{"compound": "AgCdGaTe3", "space_group": "Cm", "method": "QSGW", "QSGW direct band gap [eV]": 1.19}
{"compound": "cadmium diarsenide", "space_group": "I4_122", "method": "QSGW", "QSGW direct band gap [eV]": 1.54}
{"compound": "CdAlSbTe", "space_group": "R3m", "method": "QSGW", "QSGW direct band gap [eV]": 2.14}
{"compound": "SbAsTe3", "space_group": "C2/m", "method": "QSGW", "QSGW direct band gap [eV]": 0.57}
{"compound": "AgIn2SbTe2", "space_group": "I-4m2", "method": "QSGW", "QSGW direct band gap [eV]": 0.70}
{"compound": "monoclinic magnesium tungstate", "method": "QSGW", "QSGW direct band gap [eV]": 6.51, "measured": "band gap 4.06 eV (wolframite, direct, optical absorption)"}